Compound & Case & Functional & Remark & Length of the longest Mo-O bond within the adsorbed species [angstrom] \\
\hline
MoO$_{2}$Br$_{2}$ on the Si-terminated (110) surface of Mo$_{3}$Si precovered with 11.8 O/nm² & periodic surface cell of 1.35 square nanometres & rev-vdW-DF2 & the surface itself rearranges; the layer rearranges into a higher form than its reference, and a lower one may exist; the layer has a lower arrangement that the search missed & 2.06 \\